Computed values

crystal & system & theory & remark & result \\
\hline
HfO$_{2}$ (amorphous, 6.7 surface OH per nm²) & C atom (in a molecule with no bond to the surface; bonded to H, C and S; one of 2 alike) of intact adsorbed thiophene, adsorbate coverage of 0.84 per nm² & HSE06 ΔSCF on r2SCAN+rVV10 geometries & not checked against measurements; one small patch, and a learned potential made the glass & core-level C 1s binding-energy shift (relative to C bonded to H, C and S in gaseous thiophene) -1.07 eV \\
Mo(110) (clean surface) & C atom (bonded to 2 H and 2 C; one of 2 alike) of intact adsorbed (benzene)(1,3-cyclohexadiene)ruthenium, adsorbate coverage of 0.89 per nm² & RPBE ΔSCF on r2SCAN+rVV10 geometries & not checked against measurements; partly dissociated, with a bond stretched by over 18% & core-level C 1s binding-energy shift (relative to C bonded to 2 H and 2 C in gaseous Ru(C6H6)(chd), after adding the adsorbate-free surface's work function) -0.30 eV \\
ZrO$_{2}$($\bar{1}$11) (monoclinic, hydroxylated, 2.3 terminal OH + 2.3 bridging OH + 2.3 H$_{2}$O per nm²) & C atom (in C2H5Zn; bonded to 2 H, C and Zn) of the adsorbed product of the step O-H* + ZnEt2 → O-ZnEt* + C2H6, adsorbate coverage of 0.75 per nm² & r2SCAN ΔSCF on r2SCAN+rVV10 geometries & not checked against measurements; the product may have lower forms & CLS of C 1s relative to C bonded to 2 H, C and Zn in diethylzinc vapour -0.98 eV; ΔE$_{i}$ for C 1s relative to C bonded to 2 H, C and Zn in gaseous ZnEt2 0.14 eV; final-state (screening) part of the C 1s shift (relative to C bonded to 2 H, C and Zn in gaseous ZnEt2) -1.12 eV \\
Si(100)-2×1 surface saturated with H–Si–Si–OH dimers, all oriented the same way within a row & C atom (in a molecule with no bond to the surface; bonded to 3 H and N; one of 6 alike) of intact adsorbed HfCp(NMe2)3, adsorbate coverage of 0.85 per nm² & PBEsol ΔSCF on r2SCAN+rVV10 geometries & not checked against measurements; the surface is metastable, as it has a lower form & C 1s core-level shift (CLS) from the C site with 3 H and one N as bonded neighbors in gas-phase Hf(C5H5)(NMe2)3 -0.39 eV \\
Rh(111) (clean surface) & C atom (in C8H13Pt; bonded to 3 H and C) of the adsorbed product of the step Pt(MeCp)Me3 → Pt(MeCp)Me2* + Me*, adsorbate coverage of 1.01 per nm² & PBEsol ΔSCF on r2SCAN+rVV10 geometries & not checked against measurements; the product may have lower forms & core-level C 1s binding-energy shift (relative to C bonded to 3 H and C in gaseous Pt(MeCp)Me3, after adding the adsorbate-free surface's work function) -1.16 eV \\
SiO2 on 4H-SiC(1-100) & C atom (bonded to 1 O at 1.44 Å and 3 Si at 1.90 to 1.93 Å; 2.5 Å from the defect's centre; 0.1 Å into the 4H-SiC from the interface) at interstitial H (charge +1; 2.1 Å into the 4H-SiC from the interface) in a stack & HSE06 ΔSCF & atoms' shifts narrowly missed their lab check; one small model of the interface & shift in the carbon 1s core-electron binding energy from its mean inside the pristine 4H-SiC 2.67 eV \\
hydroxylated α-Al$_{2}$O$_{3}$(0001) (15.3 bridging OH/nm²) & C atom (in a molecule with no bond to the surface; bonded to O and 2 C; one of 2 alike) of intact adsorbed acetylacetone (enol), adsorbate coverage of 0.73 per nm² & HSE06 ΔSCF on r2SCAN+rVV10 geometries & not checked against measurements; less sure, as electrons probably drifted into a level that the hole pulls down & C 1s XPS chemical shift vs. C bonded to O and 2 C in gaseous acetylacetone, C–O 1.25 Å, C–C 1.43–1.50 Å -0.83 eV \\
β-Si$_{3}$N$_{4}$(0001) slab terminated by 6.0 NH$_{2}$ and 6.0 NH per square nanometer of surface & C atom (in a molecule with no bond to the surface; bonded to 2 H and 2 C; one of 2 alike) of intact adsorbed Ru(EtCp)2, adsorbate coverage of 0.67 per nm² & PBEsol ΔSCF on r2SCAN+rVV10 geometries & not checked against measurements & core-level C 1s binding-energy shift (relative to C bonded to 2 H and 2 C in gaseous Ru(EtCp)2) -1.07 eV \\
(101)-oriented α-cristobalite SiO$_{2}$ with a single-silanol surface concentration of 4.9 × 10¹⁴ cm⁻² & C atom (in a molecule with no bond to the surface; bonded to 3 H and Si; one of 3 alike) of intact adsorbed trimethyl(pyrrolidino)silane, adsorbate coverage of 0.61 per nm² & PBEsol ΔSCF on r2SCAN+rVV10 geometries & not checked against measurements & core-level C 1s binding-energy shift (relative to C bonded to 3 H and Si in gaseous SiMe3(NC4H8)) 0.00 eV \\
bare Ge(100), with buckled dimers (p(2×2)) & C atom (in CH3; bonded to 3 H, and to Ge of the surface) of reacted Pt(MeCp)Me3 (split into C8H13Pt (on Ge) and CH3 (on Ge)), coverage 0.78 per nm² & r2SCAN ΔSCF on r2SCAN+rVV10 geometries & not checked against measurements; other products may be lower & core-level C 1s binding-energy shift (relative to C bonded to 3 H and Pt in gaseous Pt(MeCp)Me3) -0.86 eV; initial-state part of the C 1s shift (relative to C bonded to 3 H and Pt in gaseous Pt(MeCp)Me3) 0.70 eV; final-state (screening) part of the C 1s shift (relative to C bonded to 3 H and Pt in gaseous Pt(MeCp)Me3) -1.56 eV \\
gaseous tetrafluoroethylene (C2F4) & C atom (bonded to 2 F and C; one of 2 alike), isolated-molecule calculation & CCSD(T) with a fixed core hole on r2SCAN+rVV10 geometries & - & C 1s chemical shift referenced to the carbon atom bonded to 4 H in the free CH$_{4}$ molecule 5.60 eV \\
Cu(111) (clean surface) & C atom (bonded to H and 2 C; one of 2 alike) of intact adsorbed ScCp3, adsorbate coverage of 1.14 per nm² & RPBE ΔSCF on r2SCAN+rVV10 geometries & not checked against measurements; partly dissociated, with a bond stretched by over 18% & core-level C 1s binding-energy shift (relative to C bonded to H, 2 C and Sc in gaseous ScCp3, after adding the adsorbate-free surface's work function) -0.71 eV \\
cubic diamond (carbon) & (Ge$_\text{C}$ + Be$_\text{C}$) complex, charge 0, atom: C with 3 C at 1.51 to 1.53 Å and 1 Ge at 1.84 Å, 1.8 Å from the defect & HSE06 ΔSCF on r2SCAN geometries & such values missed their lab check; one k-point can split like atoms by about 0.3 eV & C 1s core-level shift relative to the perfect crystal -1.28 eV \\
bare zinc-blende ZnS(110) & C atom (bonded to 3 H and N; one of 2 alike) of intact adsorbed SiMe3(NMe2), adsorbate coverage of 0.82 per nm² & r2SCAN ΔSCF on r2SCAN+rVV10 geometries & not checked against measurements & C 1s core-level shift relative to C bonded to 3 H and one N in gas-phase SiMe3(NMe2) -0.22 eV; C 1s BE shift (initial-state only, vs. C bound to 3 H and N in TMSDMA gas) 1.24 eV; electronic relaxation component of the C 1s core-electron binding energy (CEBE) shift from C coordinated by 3 H and one N in gas-phase N,N-dimethyltrimethylsilylamine -1.46 eV \\
clean RuAl(110) & C atom (bonded to H, 2 C and Ru; C-C 1.50 to 1.51 Å, C-Ru 2.14 Å) of intact adsorbed RuCp2, adsorbate coverage of 1.00 per nm² & RPBE ΔSCF on r2SCAN+rVV10 geometries & not checked against measurements; partly dissociated, with a bond stretched by over 18%; at best metastable, as a reacted form is lower & vacuum-referenced C 1s binding-energy shift (work function of the adsorbate-free surface added) vs. C bonded to H, 2 C and Ru in gas-phase bis(cyclopentadienyl)ruthenium -1.51 eV \\
Pd(111) (clean surface) & C atom (in C2H5; bonded to 3 H and C) of the adsorbed product of the step ZnEt2 → ZnEt* + Et*, adsorbate coverage of 0.95 per nm² & PBEsol ΔSCF on r2SCAN+rVV10 geometries & not checked against measurements; the product may have lower forms & C 1s core-level shift vs. C bonded to 3 H and C in gaseous DEZ (adsorbate-free surface work function added) -1.26 eV \\